Calculated properties

1. C6H3ClF5N (P-1): r2SCAN+rVV10 calculated band gap 3.94 eV
2. RbKPdH2 (I4mm): r2SCAN shifted to the HSE06 gap refractive index at 589 nm (across c) 3.53, refractive index at 589 nm (along c) 2.01
3. Ni2TiAl (Fm-3m): r2SCAN volume 12.5 Å³ per atom
4. K3SmEr2O6 (C2/m): r2SCAN formation energy -3.02 eV per atom
5. Zr2Pt9Ga (P4/mmm): r2SCAN nearest neighbours (Pt–Ga) 2.78 Å, nearest neighbours (Pt–Pt) 2.78 Å, nearest neighbours (Zr–Pt) 2.81 Å
6. SrNi6Ga12 (R-3m): r2SCAN unscreened plasma energy of free electrons 2.24 eV, lowest plasmon 14.66 eV, plasmonic quality −ε1/ε2 at 633 nm 0.23, sunlight absorbed by an opaque piece 37 %, daylight through a 10 nm film 18 %, width of hyperbolic range 0.00 eV
7. MoAlGe (P3212): r2SCAN mean Bader charge (Mo) -0.59 e, mean Bader charge (Al) 1.52 e, mean Bader charge (Ge) -0.93 e
8. C12H14N4O4Zn (C2/c): r2SCAN+rVV10 mean Bader basin volume (Zn) 8.9 Å³, mean Bader basin volume (C) 8.9 Å³, mean Bader basin volume (O) 16.7 Å³, mean Bader basin volume (N) 11.8 Å³, mean Bader basin volume (H) 6.7 Å³
9. Y3CuAl3Ge2 (P-62m): r2SCAN unscreened plasma energy of free electrons 3.46 eV, least unscreened plasma energy over polarisations 3.00 eV, lowest plasmon 15.05 eV, sunlight absorbed by an opaque piece 45 %, daylight through a 10 nm film 21 %, width of hyperbolic range 0.00 eV
10. MgFe2SnO6 (R3): r2SCAN+U energy above hull 36 meV/atom, density 5.44 g/cm³, formation energy with spin-orbit coupling -2.029 eV/atom
11. LaSe2S (Cmcm): r2SCAN+rVV10 quadrupole coupling size (S) 2.67 MHz, highest NQR line (S) 1.34 MHz
12. Tm4Si2O7S3 (I41/amd): r2SCAN electron density of states mass 1.3 m_e, effective density of conduction states at 300 K 3.8e+19 per cm³, distance to the next conduction band 0.22 eV, hole mass 1.5 m_e, hole density of states mass 1.2 m_e, effective density of valence states at 300 K 3.5e+19 per cm³